- silanol-terminated SiO2 (α-cristobalite, (101) face) with 4.9 single ≡Si–OH sites per nm², C atom (in C4H10AlO4; bonded to 2 H, O and Al) of the adsorbed product of the step O-AlMe(OiPr)* + O3 → O-Al(OiPr)(CH2-OOOH)* (earlier: AlMe2(OiPr) monomer binds at O-H and loses Me as CH4), surface concentration Γ = 0.61 nm⁻²: r2SCAN on r2SCAN+rVV10 geometries (remark: the product may have lower forms) Bader charge of C (ground state) -0.23 e, Bader charge of C (with the core hole, counting its charge) -0.83 e, adsorbate's gain of Bader electrons with the core hole (which overstates the charge transfer) 0.11
- (0001) face of ruthenium with 25% of its hcp hollows filled by oxygen in a 2×2 superstructure, C atom (bonded to 3 H and Si; one of 3 alike) of intact adsorbed SiMe3F, surface concentration Γ = 0.99 nm⁻²: r2SCAN on r2SCAN+rVV10 geometries (remark: the hole is probably overscreened in this small cell) Bader charge of C (with the core hole, counting its charge) -1.44 e, adsorbate's gain of Bader electrons with the core hole (which overstates the charge transfer) 0.19
- Cl-terminated Si(100)-(2×1) (one Cl per dimer atom), C atom (in C7H6O; bonded to 3 C) of reacted benzaldehyde (inserted into a surface Si-Si bond), surface concentration Γ = 0.85 nm⁻²: r2SCAN on r2SCAN+rVV10 geometries (remark: other products may be lower) Bader charge of C (ground state) -0.05 e, Bader charge of C (with the core hole, counting its charge) -1.22 e, adsorbate's gain of Bader electrons with the core hole (which overstates the charge transfer) 0.20
- aminated m-HfO2(001) surface with bridging NH2 and bridging OH coverages of 3.8 and 3.8 nm⁻², respectively, C atom (in C3H9Si; bonded to 3 H and Si; one of 3 alike) of the adsorbed product of the step N-H* + SiMe3(NMe2) → N-SiMe3* + HNMe2, surface concentration Γ = 0.95 nm⁻²: r2SCAN on r2SCAN+rVV10 geometries (remark: the surface is metastable, as it has a lower form; the product may have lower forms) Bader charge of C (ground state) -0.75 e, Bader charge of C (with the core hole, counting its charge) -1.41 e, adsorbate's gain of Bader electrons with the core hole (which overstates the charge transfer) 0.09, range of the initial-state C 1s shifts over the like atoms (highest less lowest) 0.08 eV
- bare α-Al2O3(0001), C atom (in CH3; bonded to 3 H, and to Al of the surface; one of 2 alike) of reacted GaMe3 (split into CH3Ga (on O) and 2 × CH3 (on Al)), coverage 0.73 per nm²: r2SCAN on r2SCAN+rVV10 geometries (remark: other products may be lower) Bader charge of C (ground state) -0.69 e, Bader charge of C (with the core hole, counting its charge) -1.34 e, adsorbate's gain of Bader electrons with the core hole (which overstates the charge transfer) 0.18, range of the initial-state C 1s shifts over the like atoms (highest less lowest) 0.08 eV
- (110) surface of molybdenum with a 2×1 superstructure of oxygen in threefold hollows at half-monolayer coverage, C atom (in C2H6N; bonded to 3 H and N; C-N 1.47 Å) of reacted Ta(NMe2)5 (split into C8H24N4Ta (on Mo and O) and C2H6N (on Mo)), surface concentration Γ = 0.89 nm⁻²: r2SCAN on r2SCAN+rVV10 geometries (remark: other products may be lower) Bader charge of C (ground state) 0.35 e, Bader charge of C (with the core hole, counting its charge) -0.77 e, adsorbate's gain of Bader electrons with the core hole (which overstates the charge transfer) 0.54